First-principles data

With r2SCAN, we obtain for BaBiO2I (Cmcm) a gap slope with pressure of -37.5 meV/GPa, a calculated gap slope with log volume of 1.24 eV, a calculated least direct gap slope with log volume of -1.58 eV and a hydrostatic bulk modulus of 32.9 GPa.
Calculations on SrCaMg2Sn2 (P3m1) with r2SCAN yield a reflectance (450 nm) of 55 %, a reflectance (550 nm) of 58 %, a reflectance (633 nm) of 60 % and a reflectance (650 nm) of 59 %.
With r2SCAN, we obtain for Sr2Ir3AuGa4 (P-4m2) a unscreened plasma energy of free electrons of 3.92 eV, a least unscreened plasma energy over polarisations of 3.25 eV, a lowest plasmon of 13.09 eV, a plasmonic quality −ε1/ε2 at 633 nm of 0.29, a sunlight absorbed by an opaque piece of 37 % and a daylight through a 10 nm film of 28 %.
Calculations on ScZn2Al (Cmcm) with r2SCAN yield a field gradient Vzz (Sc) of 0.99 ×10²¹ V/m², a field gradient's asymmetry (Sc) of 0.52, a quadrupole coupling size (Sc) of 5.29 MHz, a highest NQR line (Sc) of 1.10 MHz, a field gradient Vzz (Zn) of 3.36 ×10²¹ V/m² and a field gradient's asymmetry (Zn) of 0.66.
Calculations on CuRhTe4 (P2/m) with r²SCAN+rVV10 yield an electrons per atom (filled shells, Te 5p) of 4.2 and a band centre from the Fermi level (filled shells, Te 5p) of -3.50 eV.
With r²SCAN+rVV10, we obtain for CrSnSe3 (R-3) an effective density of valence states at 300 K of 1.8e+19 per cm³, a distance to the next valence band of its spin of 0.43 eV and a distance to the valence top of the other spin of 0.20 eV.
With r2SCAN, we obtain for Rb5Cd2Tl11 (Amm2) a mean Bader basin volume (Rb) of 35.6 Å³, a mean Bader basin volume (Cd) of 21.9 Å³ and a mean Bader basin volume (Tl) of 40.0 Å³.
Calculations on U2PH2Se (P-3m1) with r2SCAN yield a calculated band gap of 0.0 eV.